[r²SCAN] Ni2FeSi (P4/mmm): absorption of a small sphere in water (400 to 700 nm) = 13 μm²/μm³, absorption of a small sphere in water (700 to 1350 nm) = 3.2 μm²/μm³
[r2SCAN+rVV10] Sr2EuSe3 (P-3m1): absorption of a small sphere in water (400 to 700 nm) = 1.6 μm²/μm³, absorption of a small sphere in water (700 to 1350 nm) = 1.9 μm²/μm³
[r²SCAN] ZnIn5Ga (C2/c): absorption of a small sphere in water (400 to 700 nm) = 3.8 μm²/μm³, absorption of a small sphere in water (700 to 1350 nm) = 0.93 μm²/μm³
[r2SCAN+rVV10] SrCaY2Te4 (strontium calcium yttrium telluride) (P2/m): absorption of a small sphere in water (400 to 700 nm) = 7.3 μm²/μm³, absorption of a small sphere in water (700 to 1350 nm) = 25 μm²/μm³
[r²SCAN] ScHf2Ni4Si4 (scandium hafnium nickel silicide) (Immm): absorption of a small sphere in water (400 to 700 nm) = 13 μm²/μm³, absorption of a small sphere in water (700 to 1350 nm) = 4.1 μm²/μm³
[r²SCAN] Rh3PdIn4 intermetallic (R-3m): absorption of a small sphere in water (400 to 700 nm) = 22 μm²/μm³, absorption of a small sphere in water (700 to 1350 nm) = 8.2 μm²/μm³
[r²SCAN] YSc2Cu4Ge4 (yttrium scandium copper germanide) (Immm): absorption of a small sphere in water (400 to 700 nm) = 11 μm²/μm³, absorption of a small sphere in water (700 to 1350 nm) = 4.9 μm²/μm³
[r²SCAN] LaNiAg2 intermetallic (Cmcm): absorption of a small sphere in water (400 to 700 nm) = 20 μm²/μm³, absorption of a small sphere in water (700 to 1350 nm) = 6.1 μm²/μm³
[r2SCAN+rVV10] La2Ni2Te (lanthanum nickel telluride) (P-6m2): absorption of a small sphere in water (400 to 700 nm) = 14 μm²/μm³, absorption of a small sphere in water (700 to 1350 nm) = 4.8 μm²/μm³
[r²SCAN] Sr2AuIn2 intermetallic (Amm2): absorption of a small sphere in water (400 to 700 nm) = 27 μm²/μm³, absorption of a small sphere in water (700 to 1350 nm) = 6.9 μm²/μm³
[r²SCAN] CrFe intermetallic (Cmme): absorption of a small sphere in water (400 to 700 nm) = 9.2 μm²/μm³, absorption of a small sphere in water (700 to 1350 nm) = 3.5 μm²/μm³
[r²SCAN] WMnRuGa intermetallic (F-43m): absorption of a small sphere in water (400 to 700 nm) = 4.9 μm²/μm³, absorption of a small sphere in water (700 to 1350 nm) = 0.96 μm²/μm³
[r²SCAN] Pt6CuGa (Fm-3m): absorption of a small sphere in water (400 to 700 nm) = 13 μm²/μm³, absorption of a small sphere in water (700 to 1350 nm) = 3.4 μm²/μm³
[r²SCAN] monoclinic cobalt monogermanide (C2/m): absorption of a small sphere in water (400 to 700 nm) = 15 μm²/μm³, absorption of a small sphere in water (700 to 1350 nm) = 5.1 μm²/μm³
[r²SCAN] Rh6Ir2Pt intermetallic (C2/m): absorption of a small sphere in water (400 to 700 nm) = 6.6 μm²/μm³, absorption of a small sphere in water (700 to 1350 nm) = 1.5 μm²/μm³
[r²SCAN] Ca2Au7Sn intermetallic (P-4m2): absorption of a small sphere in water (400 to 700 nm) = 28 μm²/μm³, absorption of a small sphere in water (700 to 1350 nm) = 4.3 μm²/μm³